{"formula": "rhombohedral Ac3Bi2", "sg": "R-3m, No. 166", "xc": "optB86b-vdW", "ΔE_f [eV atom⁻¹]": -0.66}
{"formula": "orthorhombic Hf4Nb4TlSi8Sb4Te4", "sg": "Cmmm, No. 65", "xc": "r2SCAN+rVV10", "ΔE_f [eV atom⁻¹]": -0.61}
{"formula": "triclinic MoSi7Se8S7Cl", "sg": "P1, No. 1", "xc": "r2SCAN+rVV10", "ΔE_f [eV atom⁻¹]": -0.58}
{"formula": "tetragonal ZnTi2O4", "sg": "P4_12_12, No. 92", "xc": "DFT-r2SCAN", "ΔE_f [eV atom⁻¹]": -2.74}
{"formula": "tetragonal Ac4Ti3O12", "sg": "I4/mmm, No. 139", "xc": "DFT-r2SCAN", "ΔE_f [eV atom⁻¹]": -3.63}
{"formula": "rhombohedral Na3Ag3As2", "sg": "R-3m, No. 166", "xc": "DFT-HSE06", "ΔE_f [eV atom⁻¹]": -0.32}
{"formula": "cubic Ta3Co4Be7B", "sg": "Fm-3m, No. 225", "xc": "DFT-r2SCAN", "ΔE_f [eV atom⁻¹]": -0.32}
{"formula": "triclinic KHg4Ga5S12", "sg": "P1, No. 1", "xc": "DFT-r2SCAN", "ΔE_f [eV atom⁻¹]": -0.69}